Simulation summary

formula, case, functional, remark, result
α-cristobalite SiO2(101) with 4.9 single silanols per nm², "band of the Si-O stretch of O bonded to Hf and Si (mixed with the Hf-O stretch of O bonded to Hf and Si; one mode per cell) at the reacting site before the step O-HfCl3* + N2H4 → O-HfCl2(NHNH2)* + HCl (earlier: HfCl4 binds at O-H and loses Cl as HCl), 1.6 nm² cell", r²SCAN+rVV10, -, mean bond length ⟨r⟩ of the stretching bonds 1.620 angstrom; Cartesian harmonic force constant k coupling the two atoms along their bond 23.5 eV/Å²; relative contribution of the named vibration to the band 54 %
otherwise H-covered Si(111), "band of the Si-H stretch of SiH bonded to three Si (one mode per cell) at the reacting site after the step PH3(g) → PH2* + H* (at two neighbouring top atoms (bare Si and bare Si)), 1.2 nm² cell", r²SCAN+rVV10, the product may have lower forms, mean bond length ⟨r⟩ of the stretching bonds 1.495 angstrom; Cartesian harmonic force constant k coupling the two atoms along their bond 15.9 eV/Å²
β-Si3N4(0001) with surface densities of 6.0 nm⁻² for NH2 and 6.0 nm⁻² for NH, "band of the Si-N stretch of NH2 bonded to Si (mixed with the motion of the slab's own bonds; 2 modes per cell) at the reacting site after the step N-H* + MoCl5 → N-MoCl4* + HCl, A_cell = 1.5 nm²", rev-vdW-DF2, the product may have lower forms, mean bond length ⟨r⟩ of the stretching bonds 1.724 angstrom